Relaxed structures from a DFT study of interstitial O at the 1/2⟨111⟩ 71° mixed dislocation in Nb (Im-3m)

They can include metastable forms and reference structures, such as a clean host or a free molecule. Learned potentials proposed many of the starting structures, and made any amorphous part.

The defect in the dipole's cell (Nb414O), relaxed in PBEsol with the first 213 atoms held:
415
Lattice="30.7444 0 -0.4724 1.2565 27.8429 0.4441 0 0 8.5031" pbc="T T T"
Nb 30.457 5.461 -0.126
Nb 26.357 7.661 -0.135
Nb 18.396 7.866 -0.108
Nb 22.403 10.064 -0.128
Nb 30.254 10.107 -0.138
Nb 18.601 12.674 -0.056
Nb 14.752 10.514 -0.018
Nb 10.872 8.431 0.123
Nb 10.966 13.136 0.099
Nb 14.827 15.341 0.065
Nb 7.105 10.689 0.186
Nb 3.264 12.769 0.234
Nb 3.557 7.941 0.307
Nb 3.998 3.44 0.402
Nb 8.165 5.905 0.442
Nb 8.289 1.437 0.559
Nb 12.51 3.631 0.707
Nb 16.885 5.607 0.83
Nb 29.027 7.71 0.813
Nb 21.031 7.76 0.818
Nb 25.02 9.994 0.808
Nb 17.26 10.335 0.872
Nb 13.279 8.176 0.956
Nb 13.538 13.018 1
Nb 17.373 15.18 0.97
Nb 9.66 15.501 1.049
Nb 13.57 17.788 1.04
Nb 9.613 20.188 1.047
Nb 13.65 22.444 1.043
Nb 9.574 24.763 1.041
Nb 9.675 10.825 1.059
Nb 5.803 12.966 1.114
Nb 5.719 17.738 1.05
Nb 13.706 26.983 1.07
Nb 6.088 8.137 1.176
Nb 2.453 5.571 1.292
Nb 2.082 10.26 1.252
Nb 6.842 3.615 1.421
Nb 11.069 1.441 1.576
Nb 15.344 3.463 1.724
Nb 11.181 5.919 1.677
Nb 19.61 5.498 1.765
Nb 23.688 7.681 1.753
Nb 15.797 7.991 1.822
Nb 27.645 10.01 1.756
Nb 19.812 10.186 1.781
Nb 12.248 10.722 1.935
Nb 16.075 12.85 1.887
Nb 8.502 8.416 1.996
Nb 8.373 13.119 2.012
Nb 4.503 15.269 2.04
Nb 12.254 15.465 1.982
Nb 8.328 17.838 1.99
Nb 12.283 20.17 1.993
Nb 8.236 22.465 1.99
Nb 12.312 24.758 1.993
Nb 8.168 26.983 1.956
Nb 4.601 10.456 2.142
Nb 0.938 7.81 2.226
Nb 0.727 12.575 2.179
Nb 5.244 5.707 2.257
Nb 5.489 1.309 2.388
Nb 9.678 3.696 2.482
Nb 13.861 1.32 2.578
Nb 30.457 5.461 2.708
Nb 14.103 5.736 2.703
Nb 26.357 7.661 2.7
Nb 18.396 7.866 2.727
Nb 22.403 10.064 2.706
Nb 30.254 10.107 2.697
Nb 14.752 10.515 2.816
Nb 18.601 12.674 2.778
Nb 10.966 13.136 2.933
Nb 14.827 15.341 2.9
Nb 10.952 17.855 2.938
Nb 6.943 20.136 2.934
Nb 10.946 22.489 2.937
Nb 6.821 24.687 2.921
Nb 10.939 27.037 2.932
Nb 10.872 8.432 2.958
Nb 7.105 10.689 3.02
Nb 7.068 15.429 2.952
Nb 3.557 7.941 3.141
Nb 3.264 12.769 3.068
Nb 3.998 3.44 3.236
Nb 8.165 5.905 3.276
Nb 8.289 1.437 3.393
Nb 12.509 3.631 3.541
Nb 29.027 7.71 3.647
Nb 25.02 9.994 3.643
Nb 16.885 5.607 3.665
Nb 21.031 7.76 3.652
Nb 17.26 10.335 3.706
Nb 13.28 8.177 3.79
Nb 13.538 13.018 3.834
Nb 17.373 15.18 3.804
Nb 9.676 10.825 3.894
Nb 5.803 12.967 3.948
Nb 9.66 15.501 3.884
Nb 5.718 17.738 3.884
Nb 13.57 17.788 3.875
Nb 9.613 20.188 3.881
Nb 13.65 22.444 3.878
Nb 9.574 24.763 3.875
Nb 13.706 26.983 3.904
Nb 6.088 8.137 4.011
Nb 2.453 5.571 4.126
Nb 2.081 10.26 4.086
Nb 6.842 3.615 4.256
Nb 11.069 1.441 4.411
Nb 11.181 5.919 4.512
Nb 15.344 3.463 4.558
Nb 19.61 5.498 4.599
Nb 23.688 7.681 4.587
Nb 27.644 10.01 4.591
Nb 19.812 10.186 4.616
Nb 15.797 7.991 4.657
Nb 16.075 12.85 4.722
Nb 8.502 8.416 4.83
Nb 12.248 10.722 4.769
Nb 8.373 13.119 4.846
Nb 12.254 15.465 4.816
Nb 8.328 17.838 4.824
Nb 12.283 20.17 4.828
Nb 8.236 22.465 4.825
Nb 12.312 24.758 4.828
Nb 8.168 26.983 4.79
Nb 4.503 15.27 4.874
Nb 4.601 10.456 4.977
Nb 0.727 12.575 5.013
Nb 5.244 5.707 5.091
Nb 0.938 7.81 5.06
Nb 5.489 1.309 5.222
Nb 9.678 3.696 5.316
Nb 13.861 1.319 5.412
Nb 30.457 5.461 5.543
Nb 14.103 5.736 5.537
Nb 26.357 7.661 5.534
Nb 22.403 10.064 5.54
Nb 30.254 10.107 5.531
Nb 18.396 7.866 5.561
Nb 18.601 12.674 5.613
Nb 14.752 10.514 5.65
Nb 14.827 15.341 5.734
Nb 10.872 8.432 5.792
Nb 10.966 13.136 5.768
Nb 7.069 15.429 5.786
Nb 10.952 17.856 5.772
Nb 6.943 20.136 5.768
Nb 10.947 22.489 5.772
Nb 6.821 24.687 5.755
Nb 10.939 27.037 5.767
Nb 7.105 10.689 5.855
Nb 3.264 12.769 5.902
Nb 3.557 7.941 5.976
Nb 3.998 3.44 6.071
Nb 8.165 5.905 6.11
Nb 8.289 1.437 6.228
Nb 12.51 3.63 6.376
Nb 16.885 5.607 6.499
Nb 29.027 7.71 6.481
Nb 21.031 7.76 6.487
Nb 25.02 9.994 6.477
Nb 17.26 10.335 6.54
Nb 13.28 8.177 6.625
Nb 17.373 15.18 6.638
Nb 9.676 10.825 6.728
Nb 13.538 13.018 6.668
Nb 9.66 15.502 6.718
Nb 5.719 17.738 6.718
Nb 13.57 17.788 6.709
Nb 9.613 20.188 6.715
Nb 13.65 22.444 6.712
Nb 9.574 24.763 6.71
Nb 13.706 26.983 6.739
Nb 6.088 8.137 6.845
Nb 5.803 12.967 6.783
Nb 2.082 10.26 6.921
Nb 2.453 5.571 6.96
Nb 6.842 3.615 7.09
Nb 11.069 1.441 7.245
Nb 11.181 5.919 7.346
Nb 15.344 3.463 7.393
Nb 19.61 5.498 7.433
Nb 23.687 7.681 7.422
Nb 27.644 10.01 7.425
Nb 19.812 10.186 7.45
Nb 15.797 7.991 7.491
Nb 12.248 10.722 7.603
Nb 16.075 12.85 7.556
Nb 8.168 26.983 7.624
Nb 8.502 8.416 7.665
Nb 8.373 13.119 7.68
Nb 4.503 15.27 7.708
Nb 12.254 15.465 7.651
Nb 8.328 17.838 7.658
Nb 12.283 20.17 7.662
Nb 8.236 22.465 7.659
Nb 12.312 24.758 7.662
Nb 4.601 10.456 7.811
Nb 0.727 12.575 7.847
Nb 5.244 5.707 7.926
Nb 0.938 7.81 7.894
Nb 5.489 1.31 8.056
Nb 13.861 1.32 8.246
Nb 9.678 3.696 8.15
Nb 14.103 5.736 8.371
Nb 7.068 15.429 8.62
Nb 10.952 17.855 8.606
Nb 6.943 20.136 8.602
Nb 10.947 22.489 8.606
Nb 6.821 24.687 8.589
Nb 10.939 27.037 8.601
Nb 30.172 14.884 -0.208
Nb 22.259 0.862 -0.139
Nb 26.398 3.103 -0.116
Nb 18.148 3.305 -0.138
Nb 22.315 5.407 -0.131
Nb 26.318 12.342 -0.139
Nb 22.429 14.807 -0.098
Nb 30.603 0.994 -0.048
Nb 18.706 17.513 0.036
Nb 19.088 22.242 0.078
Nb 23.456 24.203 0.209
Nb 19.298 26.692 0.191
Nb 27.841 21.95 0.43
Nb 27.694 26.448 0.391
Nb 16.675 1.155 0.733
Nb 28.867 17.17 0.715
Nb 25.098 19.277 0.734
Nb 25.027 0.835 0.837
Nb 20.909 3.176 0.814
Nb 29.153 3.167 0.836
Nb 25.02 5.366 0.812
Nb 28.91 12.418 0.791
Nb 21.144 12.505 0.843
Nb 25.008 14.688 0.807
Nb 21.208 17.314 0.917
Nb 17.57 19.987 1.019
Nb 21.814 22.083 1.01
Nb 5.511 22.383 1.04
Nb 1.218 24.399 0.996
Nb 5.377 26.855 0.973
Nb 1.966 15.077 1.145
Nb 1.665 19.907 1.073
Nb 17.827 24.547 1.055
Nb 22.113 26.517 1.197
Nb 26.274 24.119 1.325
Nb 2.671 1.146 1.4
Nb 30.493 26.543 1.382
Nb 30.711 22.135 1.5
Nb 31.372 17.389 1.592
Nb 19.479 0.994 1.71
Nb 27.608 14.726 1.728
Nb 27.457 19.453 1.725
Nb 27.811 0.889 1.814
Nb 23.649 3.106 1.761
Nb 27.734 5.389 1.761
Nb 23.723 12.375 1.76
Nb 23.718 17.073 1.806
Nb 24.542 21.704 1.841
Nb 19.893 14.997 1.856
Nb 20.164 19.847 1.921
Nb 16.158 17.669 1.966
Nb 4.286 20.035 1.993
Nb 16.359 22.358 1.982
Nb 20.638 24.389 2.03
Nb 4.039 24.555 1.964
Nb 16.487 26.856 2.046
Nb 24.911 26.43 2.193
Nb 1.187 3.285 2.263
Nb 29.129 24.256 2.353
Nb 30.174 14.883 2.624
Nb 29.875 19.707 2.555
Nb 22.258 0.876 2.69
Nb 26.391 3.109 2.719
Nb 18.144 3.308 2.698
Nb 22.314 5.41 2.705
Nb 26.321 12.34 2.695
Nb 22.433 14.813 2.739
Nb 26.307 17.005 2.682
Nb 30.607 0.994 2.787
Nb 22.667 19.617 2.779
Nb 2.566 26.696 2.833
Nb 18.706 17.517 2.873
Nb 14.938 20.094 2.93
Nb 19.08 22.248 2.921
Nb 2.767 22.27 2.929
Nb 15.054 24.676 2.938
Nb 3.146 17.585 2.962
Nb 23.51 24.191 3.04
Nb 19.295 26.694 3.024
O 25.628 22.941 3.096
Nb 27.716 26.495 3.202
Nb 27.716 22.005 3.274
Nb 28.87 17.169 3.545
Nb 16.675 1.157 3.568
Nb 20.907 3.179 3.647
Nb 25.021 5.37 3.647
Nb 28.911 12.417 3.626
Nb 25.015 14.689 3.643
Nb 25.084 19.37 3.606
Nb 25.035 0.855 3.67
Nb 29.153 3.17 3.67
Nb 21.146 12.506 3.678
Nb 21.217 17.325 3.755
Nb 1.222 24.399 3.826
Nb 5.378 26.855 3.808
Nb 1.666 19.906 3.907
Nb 17.568 19.988 3.854
Nb 21.861 22.094 3.861
Nb 5.512 22.382 3.874
Nb 17.823 24.549 3.89
Nb 1.965 15.076 3.981
Nb 22.106 26.53 4.012
Nb 2.672 1.148 4.234
Nb 30.494 26.561 4.214
Nb 30.71 22.135 4.321
Nb 26.408 24.389 4.324
Nb 31.37 17.394 4.428
Nb 19.479 0.993 4.546
Nb 27.465 19.476 4.543
Nb 23.655 3.107 4.595
Nb 27.735 5.392 4.596
Nb 23.723 12.375 4.594
Nb 27.61 14.728 4.56
Nb 23.727 17.092 4.638
Nb 27.822 0.907 4.651
Nb 19.895 14.998 4.688
Nb 16.159 17.669 4.8
Nb 20.17 19.859 4.757
Nb 4.287 20.034 4.826
Nb 16.36 22.358 4.816
Nb 20.644 24.387 4.85
Nb 4.04 24.556 4.797
Nb 24.757 21.942 4.869
Nb 16.487 26.856 4.88
Nb 1.189 3.288 5.099
Nb 24.885 26.487 5.055
Nb 29.161 24.271 5.204
Nb 29.884 19.711 5.394
Nb 22.259 0.88 5.533
Nb 18.147 3.306 5.531
Nb 22.316 5.408 5.538
Nb 26.319 12.342 5.529
Nb 30.173 14.886 5.46
Nb 26.304 17.017 5.498
Nb 30.61 1.002 5.623
Nb 26.4 3.113 5.554
Nb 22.433 14.816 5.573
Nb 22.693 19.663 5.62
Nb 18.713 17.518 5.707
Nb 19.092 22.25 5.745
Nb 2.561 26.7 5.665
Nb 3.148 17.585 5.797
Nb 14.939 20.094 5.764
Nb 2.766 22.272 5.761
Nb 15.055 24.675 5.773
Nb 23.468 24.221 5.893
Nb 19.297 26.691 5.858
Nb 27.826 21.972 6.136
Nb 27.707 26.484 6.082
Nb 16.673 1.156 6.402
Nb 28.864 17.17 6.376
Nb 25.103 19.39 6.409
Nb 25.029 0.846 6.514
Nb 20.91 3.174 6.485
Nb 29.156 3.172 6.51
Nb 25.023 5.369 6.482
Nb 28.909 12.419 6.461
Nb 21.144 12.505 6.51
Nb 25.012 14.69 6.471
Nb 21.219 17.325 6.589
Nb 5.378 26.855 6.642
Nb 1.671 19.906 6.74
Nb 17.572 19.989 6.687
Nb 21.868 22.104 6.687
Nb 5.51 22.384 6.708
Nb 1.216 24.407 6.66
Nb 17.821 24.547 6.723
Nb 1.965 15.077 6.816
Nb 22.113 26.525 6.858
Nb 26.292 24.171 7.01
Nb 2.672 1.149 7.069
Nb 30.502 26.559 7.06
Nb 30.719 22.141 7.162
Nb 31.37 17.394 7.262
Nb 19.478 0.991 7.38
Nb 23.656 3.098 7.432
Nb 27.736 5.39 7.431
Nb 23.72 12.374 7.428
Nb 27.606 14.728 7.394
Nb 27.467 19.447 7.384
Nb 27.809 0.883 7.48
Nb 19.894 14.997 7.523
Nb 23.715 17.082 7.455
Nb 16.159 17.668 7.633
Nb 20.172 19.848 7.585
Nb 4.037 24.558 7.631
Nb 4.287 20.035 7.661
Nb 24.761 21.879 7.664
Nb 16.361 22.357 7.651
Nb 20.633 24.39 7.686
Nb 16.487 26.856 7.715
Nb 1.19 3.289 7.935
Nb 24.914 26.405 7.887
Nb 29.11 24.252 8.031
Nb 29.881 19.712 8.223
Nb 26.3 16.996 8.335
Nb 22.691 19.65 8.452
Nb 2.563 26.697 8.503
Nb 3.148 17.586 8.632
Nb 14.939 20.094 8.598
Nb 2.769 22.273 8.596
Nb 15.055 24.675 8.607

The defect in the dipole's cell (Nb414O), relaxed in PBEsol with the first 213 atoms held:
415
Lattice="30.7444 0 -0.4724 1.2565 27.8429 0.4441 0 0 8.5031" pbc="T T T"
Nb 30.457 5.461 -0.126
Nb 26.357 7.661 -0.135
Nb 18.396 7.866 -0.108
Nb 22.403 10.064 -0.128
Nb 30.254 10.107 -0.138
Nb 18.601 12.674 -0.056
Nb 14.752 10.514 -0.018
Nb 10.872 8.431 0.123
Nb 10.966 13.136 0.099
Nb 14.827 15.341 0.065
Nb 7.105 10.689 0.186
Nb 3.264 12.769 0.234
Nb 3.557 7.941 0.307
Nb 3.998 3.44 0.402
Nb 8.165 5.905 0.442
Nb 8.289 1.437 0.559
Nb 12.51 3.631 0.707
Nb 16.885 5.607 0.83
Nb 29.027 7.71 0.813
Nb 21.031 7.76 0.818
Nb 25.02 9.994 0.808
Nb 21.147 12.513 0.847
Nb 17.26 10.335 0.872
Nb 13.279 8.176 0.956
Nb 13.538 13.018 1
Nb 17.373 15.18 0.97
Nb 9.66 15.501 1.049
Nb 13.57 17.788 1.04
Nb 9.613 20.188 1.047
Nb 13.65 22.444 1.043
Nb 9.574 24.763 1.041
Nb 9.675 10.825 1.059
Nb 5.803 12.966 1.114
Nb 13.706 26.983 1.07
Nb 6.088 8.137 1.176
Nb 2.453 5.571 1.292
Nb 2.082 10.26 1.252
Nb 6.842 3.615 1.421
Nb 11.069 1.441 1.576
Nb 15.344 3.463 1.724
Nb 11.181 5.919 1.677
Nb 19.61 5.498 1.765
Nb 23.688 7.681 1.753
Nb 15.797 7.991 1.822
Nb 27.645 10.01 1.756
Nb 19.812 10.186 1.781
Nb 12.248 10.722 1.935
Nb 16.075 12.85 1.887
Nb 8.502 8.416 1.996
Nb 8.373 13.119 2.012
Nb 12.254 15.465 1.982
Nb 16.162 17.668 1.966
Nb 8.328 17.838 1.99
Nb 12.283 20.17 1.993
Nb 8.236 22.465 1.99
Nb 12.312 24.758 1.993
Nb 8.168 26.983 1.956
Nb 4.601 10.456 2.142
Nb 0.938 7.81 2.226
Nb 0.727 12.575 2.179
Nb 5.244 5.707 2.257
Nb 5.489 1.309 2.388
Nb 9.678 3.696 2.482
Nb 13.861 1.32 2.578
Nb 30.457 5.461 2.708
Nb 14.103 5.736 2.703
Nb 26.357 7.661 2.7
Nb 18.396 7.866 2.727
Nb 22.403 10.064 2.706
Nb 30.254 10.107 2.697
Nb 14.752 10.515 2.816
Nb 18.601 12.674 2.778
Nb 10.966 13.136 2.933
Nb 14.827 15.341 2.9
Nb 10.952 17.855 2.938
Nb 14.94 20.092 2.929
Nb 10.946 22.489 2.937
Nb 15.053 24.675 2.938
Nb 10.939 27.037 2.932
Nb 10.872 8.432 2.958
Nb 7.105 10.689 3.02
Nb 7.068 15.429 2.952
Nb 3.557 7.941 3.141
Nb 3.264 12.769 3.068
Nb 3.998 3.44 3.236
Nb 8.165 5.905 3.276
Nb 8.289 1.437 3.393
Nb 12.509 3.631 3.541
Nb 29.027 7.71 3.647
Nb 25.02 9.994 3.643
Nb 16.885 5.607 3.665
Nb 21.031 7.76 3.652
Nb 17.26 10.335 3.706
Nb 21.147 12.513 3.681
Nb 13.28 8.177 3.79
Nb 13.538 13.018 3.834
Nb 17.373 15.18 3.804
Nb 9.676 10.825 3.894
Nb 5.803 12.967 3.948
Nb 9.66 15.501 3.884
Nb 13.57 17.788 3.875
Nb 9.613 20.188 3.881
Nb 13.65 22.444 3.878
Nb 9.574 24.763 3.875
Nb 13.706 26.983 3.904
Nb 6.088 8.137 4.011
Nb 2.453 5.571 4.126
Nb 2.081 10.26 4.086
Nb 6.842 3.615 4.256
Nb 11.069 1.441 4.411
Nb 11.181 5.919 4.512
Nb 15.344 3.463 4.558
Nb 19.61 5.498 4.599
Nb 23.688 7.681 4.587
Nb 27.644 10.01 4.591
Nb 19.812 10.186 4.616
Nb 15.797 7.991 4.657
Nb 16.075 12.85 4.722
Nb 8.502 8.416 4.83
Nb 12.248 10.722 4.769
Nb 8.373 13.119 4.846
Nb 12.254 15.465 4.816
Nb 16.162 17.668 4.8
Nb 8.328 17.838 4.824
Nb 12.283 20.17 4.828
Nb 8.236 22.465 4.825
Nb 12.312 24.758 4.828
Nb 8.168 26.983 4.79
Nb 4.601 10.456 4.977
Nb 0.727 12.575 5.013
Nb 5.244 5.707 5.091
Nb 0.938 7.81 5.06
Nb 5.489 1.309 5.222
Nb 9.678 3.696 5.316
Nb 13.861 1.319 5.412
Nb 30.457 5.461 5.543
Nb 14.103 5.736 5.537
Nb 26.357 7.661 5.534
Nb 22.403 10.064 5.54
Nb 30.254 10.107 5.531
Nb 18.396 7.866 5.561
Nb 18.601 12.674 5.613
Nb 14.752 10.514 5.65
Nb 14.827 15.341 5.734
Nb 10.872 8.432 5.792
Nb 10.966 13.136 5.768
Nb 7.069 15.429 5.786
Nb 10.952 17.856 5.772
Nb 14.94 20.092 5.763
Nb 10.947 22.489 5.772
Nb 15.053 24.675 5.772
Nb 10.939 27.037 5.767
Nb 7.105 10.689 5.855
Nb 3.264 12.769 5.902
Nb 3.557 7.941 5.976
Nb 3.998 3.44 6.071
Nb 8.165 5.905 6.11
Nb 8.289 1.437 6.228
Nb 12.51 3.63 6.376
Nb 16.885 5.607 6.499
Nb 29.027 7.71 6.481
Nb 21.031 7.76 6.487
Nb 25.02 9.994 6.477
Nb 17.26 10.335 6.54
Nb 21.147 12.513 6.516
Nb 13.28 8.177 6.625
Nb 17.373 15.18 6.638
Nb 9.676 10.825 6.728
Nb 13.538 13.018 6.668
Nb 9.66 15.502 6.718
Nb 13.57 17.788 6.709
Nb 9.613 20.188 6.715
Nb 13.65 22.444 6.712
Nb 9.574 24.763 6.71
Nb 13.706 26.983 6.739
Nb 6.088 8.137 6.845
Nb 5.803 12.967 6.783
Nb 2.082 10.26 6.921
Nb 2.453 5.571 6.96
Nb 6.842 3.615 7.09
Nb 11.069 1.441 7.245
Nb 11.181 5.919 7.346
Nb 15.344 3.463 7.393
Nb 19.61 5.498 7.433
Nb 23.687 7.681 7.422
Nb 27.644 10.01 7.425
Nb 19.812 10.186 7.45
Nb 15.797 7.991 7.491
Nb 12.248 10.722 7.603
Nb 16.075 12.85 7.556
Nb 16.162 17.668 7.634
Nb 8.168 26.983 7.624
Nb 8.502 8.416 7.665
Nb 8.373 13.119 7.68
Nb 12.254 15.465 7.651
Nb 8.328 17.838 7.658
Nb 12.283 20.17 7.662
Nb 8.236 22.465 7.659
Nb 12.312 24.758 7.662
Nb 4.601 10.456 7.811
Nb 0.727 12.575 7.847
Nb 5.244 5.707 7.926
Nb 0.938 7.81 7.894
Nb 5.489 1.31 8.056
Nb 13.861 1.32 8.246
Nb 9.678 3.696 8.15
Nb 14.103 5.736 8.371
Nb 7.068 15.429 8.62
Nb 10.952 17.855 8.606
Nb 14.94 20.092 8.598
Nb 10.947 22.489 8.606
Nb 15.053 24.675 8.607
Nb 10.939 27.037 8.601
Nb 22.247 0.894 -0.179
Nb 30.173 14.86 -0.195
Nb 30.59 0.986 -0.067
Nb 26.4 3.099 -0.134
Nb 18.143 3.309 -0.144
Nb 22.318 5.413 -0.136
Nb 26.307 12.341 -0.138
Nb 22.434 14.839 -0.08
Nb 18.715 17.52 0.045
Nb 19.088 22.241 0.081
Nb 23.45 24.247 0.178
Nb 19.283 26.693 0.175
Nb 27.663 26.434 0.333
Nb 16.667 1.157 0.724
Nb 28.876 17.102 0.733
Nb 28.043 21.719 0.69
Nb 25.028 0.836 0.794
Nb 20.907 3.186 0.8
Nb 29.151 3.158 0.822
Nb 25.025 5.366 0.807
Nb 28.902 12.407 0.796
Nb 25.001 14.713 0.818
Nb 25.119 19.445 0.812
Nb 21.224 17.339 0.943
Nb 17.578 19.985 1.021
Nb 21.877 22.113 1.033
Nb 5.511 22.389 1.04
Nb 1.209 24.404 0.976
Nb 17.819 24.539 1.049
Nb 5.375 26.856 0.971
Nb 5.722 17.739 1.05
Nb 1.683 19.89 1.083
Nb 22.087 26.541 1.149
Nb 1.974 15.069 1.155
Nb 26.302 24.121 1.206
Nb 30.468 26.522 1.333
Nb 2.664 1.145 1.392
Nb 30.773 22.107 1.524
Nb 31.39 17.364 1.619
Nb 19.466 1.002 1.692
Nb 23.652 3.111 1.741
Nb 27.599 14.704 1.739
Nb 27.801 0.859 1.774
Nb 27.737 5.383 1.756
Nb 23.716 12.387 1.766
Nb 23.728 17.144 1.823
Nb 27.482 19.295 1.802
Nb 19.9 15.006 1.866
Nb 20.182 19.865 1.93
Nb 4.507 15.266 2.041
Nb 4.294 20.037 1.995
Nb 16.359 22.353 1.981
Nb 20.627 24.385 2.011
Nb 4.032 24.563 1.959
Nb 16.485 26.854 2.044
Nb 24.743 21.941 2.106
Nb 24.88 26.448 2.135
Nb 1.182 3.281 2.257
Nb 29.124 24.214 2.321
Nb 30.177 14.855 2.641
Nb 29.893 19.679 2.583
Nb 22.25 0.888 2.658
Nb 26.394 3.092 2.698
Nb 18.141 3.312 2.687
Nb 22.316 5.415 2.696
Nb 26.31 12.342 2.696
Nb 26.295 16.999 2.707
Nb 30.592 0.983 2.767
Nb 22.435 14.84 2.752
Nb 22.7 19.682 2.808
Nb 2.552 26.694 2.817
Nb 18.715 17.52 2.879
Nb 6.943 20.139 2.934
Nb 19.086 22.244 2.917
Nb 2.766 22.272 2.933
Nb 6.819 24.688 2.921
Nb 3.158 17.577 2.973
Nb 23.47 24.243 3.004
Nb 19.285 26.695 3.008
Nb 27.66 26.409 3.143
Nb 27.823 21.891 3.372
Nb 25.026 0.847 3.62
Nb 16.666 1.159 3.559
Nb 20.904 3.19 3.629
Nb 25.022 5.37 3.639
Nb 28.905 12.406 3.632
Nb 28.879 17.11 3.585
Nb 29.151 3.157 3.654
Nb 25.002 14.714 3.656
Nb 25.11 19.438 3.656
Nb 21.226 17.344 3.776
Nb 1.213 24.405 3.823
Nb 5.375 26.857 3.805
Nb 5.721 17.738 3.886
Nb 1.676 19.891 3.923
Nb 17.577 19.986 3.856
Nb 21.868 22.119 3.873
Nb 5.509 22.388 3.874
Nb 17.821 24.542 3.885
Nb 1.973 15.07 3.991
Nb 26.285 24.174 4.023
Nb 22.078 26.556 3.973
Nb 2.665 1.146 4.226
Nb 30.469 26.53 4.174
Nb 30.719 22.126 4.349
Nb 31.379 17.375 4.45
Nb 19.459 1.011 4.524
Nb 27.801 0.877 4.605
Nb 23.65 3.121 4.575
Nb 27.736 5.384 4.59
Nb 23.717 12.388 4.6
Nb 27.595 14.706 4.577
Nb 27.475 19.404 4.631
Nb 19.9 15.006 4.698
Nb 23.73 17.144 4.664
Nb 20.175 19.865 4.767
Nb 4.293 20.039 4.831
Nb 16.36 22.353 4.816
Nb 20.629 24.392 4.849
Nb 4.037 24.563 4.794
Nb 4.506 15.268 4.877
Nb 24.758 21.964 4.902
Nb 24.867 26.485 4.947
Nb 16.485 26.854 4.878
Nb 1.184 3.283 5.091
Nb 29.113 24.233 5.14
Nb 29.889 19.692 5.413
Nb 22.238 0.912 5.486
Nb 26.396 3.101 5.535
Nb 18.142 3.311 5.523
Nb 22.317 5.417 5.531
Nb 26.309 12.343 5.531
Nb 30.173 14.863 5.474
Nb 26.291 17.02 5.544
Nb 30.59 0.986 5.601
Nb 22.434 14.843 5.587
Nb 22.696 19.68 5.636
Nb 18.714 17.52 5.714
Nb 2.552 26.694 5.654
Nb 3.151 17.584 5.806
Nb 6.943 20.139 5.767
Nb 19.088 22.244 5.751
Nb 2.762 22.279 5.769
Nb 23.419 24.261 5.829
Nb 6.819 24.687 5.755
Nb 19.287 26.697 5.847
Nb 27.69 26.49 5.974
Nb 27.828 21.953 6.168
Nb 16.666 1.158 6.394
Nb 28.867 17.121 6.403
Nb 25.021 0.856 6.464
Nb 20.908 3.188 6.468
Nb 29.154 3.162 6.492
Nb 25.025 5.371 6.475
Nb 28.903 12.408 6.466
Nb 24.999 14.715 6.49
Nb 25.11 19.468 6.497
Nb 21.226 17.344 6.61
Nb 5.375 26.857 6.64
Nb 5.721 17.74 6.719
Nb 17.577 19.985 6.691
Nb 21.878 22.113 6.714
Nb 5.509 22.388 6.71
Nb 1.203 24.402 6.659
Nb 26.167 24.391 6.709
Nb 17.818 24.541 6.72
Nb 1.972 15.071 6.826
Nb 1.677 19.901 6.751
Nb 22.087 26.557 6.819
Nb 30.475 26.534 7.021
Nb 2.664 1.146 7.06
Nb 30.726 22.117 7.175
Nb 31.38 17.375 7.284
Nb 27.8 0.873 7.449
Nb 19.462 1.003 7.36
Nb 23.658 3.116 7.41
Nb 27.738 5.386 7.423
Nb 23.715 12.386 7.435
Nb 27.592 14.706 7.406
Nb 27.493 19.381 7.434
Nb 19.9 15.005 7.533
Nb 23.724 17.143 7.496
Nb 20.181 19.864 7.6
Nb 16.358 22.352 7.65
Nb 4.035 24.565 7.628
Nb 4.506 15.269 7.709
Nb 4.296 20.037 7.664
Nb 20.624 24.384 7.683
Nb 16.484 26.854 7.712
Nb 24.867 21.998 7.766
Nb 24.857 26.495 7.827
Nb 1.186 3.284 7.925
O 26.944 22.942 7.938
Nb 29.073 24.204 7.995
Nb 29.914 19.647 8.254
Nb 26.288 17.008 8.361
Nb 22.705 19.677 8.476
Nb 2.553 26.697 8.488
Nb 3.157 17.582 8.639
Nb 6.945 20.139 8.602
Nb 2.773 22.276 8.593
Nb 6.819 24.688 8.59
